Calculated properties

Task: estimate the ωB97M-V/SMD//B3LYP-D4 with no outer waters result for the neutral complex [Sc(HO2)3(H2O)3] in water (distorted dodecahedral, singlet, ligand bound by 3 O and 2 OH, protonated at O and coordinated O ×2; ligand, in any protonation state: peroxide).
Answer: HOMO level -9.329 eV, E(LUMO) (may correspond to a diffuse state) 0.603 eV, ΔG_solv (implicit solvent) -228.8 kJ/mol and μ 16.19 D

Task: estimate the PBEsol result for Sn migration by the vacancy mechanism in C [Fd-3m] (path: the lowest for long-range travel, on C's site, paired with a vacancy of C, charge -2) (remark: depends on the cell's size).
Answer: activation barrier for hopping 9.54 eV

Task: estimate the DD-PBE0 on HSE06 geometries result for the Zn_{Si}-Al_{Si} associate in diamond cubic Si [No. 227] (charge 0, spin 1/2, about Cs symmetry, nucleus: Si with 3 Si at 2.34 to 2.37 Å and 1 Al at 2.41 Å, 4.52 Å from the atom with the most spin, mean of 2 alike) (remark: the cell is far too small for this state).
Answer: net spin within the atom's Voronoi cell 0.021 electrons

Q: What does a collision-limit estimate on ωB97M(2)//PBE0-D3(BJ) give for the gas-phase reaction GaH3(PH3) → GaH3 + PH3 (remark: not checked against measurements)?
A: The log10 of an upper bound on the high-pressure rate constant in s⁻¹ at 200 °C is 10.9, the log10 of an upper bound on the high-pressure rate constant in s⁻¹ at 300 °C is 11.8 and the log10 of an upper bound on the high-pressure rate constant in s⁻¹ at 400 °C is 12.3.

Q: What does r²SCAN give for an O atom (bonded to 1 In and 2 Ga at 1.84 to 2.41 Å) in a-InGaZnO (In:Ga:Zn = 2:3:1) (pristine, quenched model 2) (remark: such values missed their lab check; a learned potential made the glass)?
A: The ¹⁷O quadrupole coupling constant (C_Q) is 4.11 MHz and the EFG asymmetry parameter η is 0.78.

Q: What does harmonic transition-state theory on rev-vdW-DF2 give for the cleavage of adsorbed SiCl3N(C(CH3)(NCH3))(CH3) into surface-bound N,N'-dimethylacetamidinate and SiCl3 on the silicon-terminated (011) face of IrSi (axes chosen so that b < a < c) (Me-amd: N,N'-dimethylacetamidinate) (remark: this method missed its lab check on barriers; a lower, chelated state may have been missed; only an estimate, as no saddle converged)?
A: The log10(k_f/s⁻¹) at 200 °C is 6.7, the log10(k_f/s⁻¹) at 300 °C is 7.8 and the log10(k_f/s⁻¹) at 400 °C is 8.6.

Task: estimate the RPBE//r2SCAN+rVV10 result for the etch step *Hf + *OH + HI(g) → *Hf-I + H2O(g) (HI turning OH into H2O) on OH-covered m-HfO2(001) with 7.6 nm⁻² bridge-bonded OH (surface unit cell of 1.06 nm²) (remark: not checked against measurements; a barrierless path may exist).
Answer: barrier height measured from the adsorbed state 0.05 eV, energy of the transition state relative to the isolated reactants 0.21 eV, reverse barrier from the adsorbed products 0.48 eV and overall barrier including desorption (largest rise from any state to a later one) 0.31 eV

Task: estimate the r2SCAN+rVV10 result for an isolated slab with 2 metal-atom layers built from bulk P21/c Hf0.5Zr0.5O2 in the (001) orientation (layered Hf/Zr ordering, 2 adsorbed H2O per face, 27 Å² surface cell) (remark: not checked against measurements; sensitive to the arrangement of H).
Answer: cation layer 1–2 spacing (numbering from the higher-E_vac side) 2.638 Å

Task: estimate the r²SCAN result for an O atom (bonded to 2 In and 1 Ga; 3.74 Å from the defect) at an O vacancy (charge +2; the missing O was bonded to 1 In and 2 Ga; nearest metals Ga at 2.3 Å, Ga at 2.4 Å, In at 2.4 Å, Ga at 3.1 Å and Ga at 3.1 Å) in amorphous In-Ga mixed oxide with a molar In-to-Ga ratio of 2:1 (remark: such values missed their lab check; a learned potential made the glass; the structure isn't a minimum in HSE06; includes a lasting rearrangement of the glass).
Answer: ¹⁷O quadrupole coupling constant (C_Q) 3.12 MHz and EFG asymmetry parameter η 0.27

Q: What does r2SCAN+rVV10 give for a metal-ferroelectric-metal stack of (001)-oriented P4mm BaTiO3 and Pt(001) electrodes at zero bias (17 cation planes thick, ending in BaO, fcc Pt strained to fit the film, abrupt single-domain model) (remark: not checked against measurements)?
A: The OOP polarization at E = 0 for the atomic configuration at the center of the film is 38.3 μC cm⁻², the electric displacement D at the film center is 39.0 μC cm⁻², the out-of-plane strain ε_33 at the film's midplane (reference: bulk at the same in-plane lattice) is 0.4 % and the bulk ⟨Δz⟩ (mean out-of-plane polar cation–anion offset) is 0.14 Å.

Q: What does r2SCAN+rVV10//rev-vdW-DF2 give for the reaction Zr(CH2)* → Zr* + CH2* on Si-terminated ZrSi2(021) (axes c < a < b) (remark: the same calculation in rev-vdW-DF2 missed its lab check)?
A: The forward barrier E_a,fwd, referenced to the adsorbed reactant is 0.94 eV.

Task: estimate the ωB97M-V/SMD//B3LYP-D4 result for the third intermediate in the aqueous cleavage of the Si-N bond of SiH(NH2)2-NHSiH3 (a cluster model of hydrogen-rich nitride or polysilazane) by H3PO4 (3 further explicit waters, etchant at 1 mol/L, associative path; at this point: adduct).
Answer: WBI(Si–N_leaving) 0.62, intrinsic atomic orbital partial charge on the central silicon atom 1.49 e and IAO atomic charge on the departing N atom -1.15 e